{"formula": "diamond cubic Si", "sg": "Fd-3m", "case": "zinc-vacancy complex (Zn_Si–Va_Si), charge -2, spin 1, about C3v symmetry, nucleus: Si with 4 Si at 2.36 to 2.37 Å, 3.98 Å from the atom with the most spin, mean of 6 alike", "xc": "r²SCAN on HSE06 geometries", "remark": "rough, as it's sensitive to the k-mesh; the isotropic part lacks core polarization", "²⁹Si isotropic hyperfine coupling constant [MHz]": -12.6, "anisotropic part b of the silicon-29 hyperfine interaction (where A∥ = a + 2b) [MHz]": -1.86}
{"formula": "4H-SiC", "sg": "P63mc", "case": "Cr on Si's site, 4H polytype, charge 0, spin 1, on the quasi-cubic site of Si, about C3v symmetry, nucleus: Si with 4 C at 1.88 to 1.90 Å, 3.12 Å from the atom with the most spin, mean of 3 alike", "xc": "r²SCAN on HSE06 geometries", "remark": "the isotropic part lacks core polarization", "²⁹Si isotropic hyperfine coupling constant [MHz]": -15.1, "anisotropic part b of the silicon-29 hyperfine interaction (where A∥ = a + 2b) [MHz]": -1.15}
{"formula": "alpha-quartz SiO2", "sg": "P3_221", "case": "aluminum–aluminum defect pair (Al_Si–Al_Si), charge -1, spin 1/2, about C1 symmetry, nucleus: Si with 4 O at 1.58 to 1.62 Å, 3.92 Å from the atom with the most spin", "xc": "DD-PBE0 on HSE06 geometries", "remark": "the isotropic part lacks core polarization", "²⁹Si isotropic hyperfine coupling constant [MHz]": 0.36, "anisotropic part b of the silicon-29 hyperfine interaction (where A∥ = a + 2b) [MHz]": -0.33}